Simulation summary

Calculations on tetragonal AuPt<sub>5</sub> in P4/mmm with PET-OMAD-S (machine-learned potential) (remark: without LO-TO splitting) yield a highest optical phonon frequency at Γ of 191 cm-1.
With GGA-PBEsol, we obtain for trigonal CaBaLi<sub>2</sub>Sb<sub>2</sub> in P-3m1 (fixed Li<sub>2</sub>BaCaAs<sub>2</sub> cell) a nearest-neighbor distance averaged over all atoms of 2.808 Å and an average distance from the Sb site to its 3 nearest neighbors of 2.638 Å.